Within r2SCAN+rVV10, Zr2Se3 in C2/m is found to have a magnetic moment of 0.0 μ_B/atom. Within r²SCAN, the (101) surface of Sc5SbSe5 in C2/m is found to have a vacuum work function of 3.7 eV.